According to r²SCAN, Ag2Ge2Si2As5P (space group P1) has an E_form of -0.01 eV atom⁻¹.
At the HSE06 level, AgCu2Al (space group I4/mmm) shows an E_form of -0.09 eV atom⁻¹.